First-principles data

## gallium aluminum arsenide Ga₇AlAs₈ (space group F4̄3m), Y on the Al site, ordered alloy
DFT-HSE06 results
minimum Y–As interatomic distance in charge state 0: 2.70 Å
displacement of Y from the lattice site in charge state 0: 0.14 Å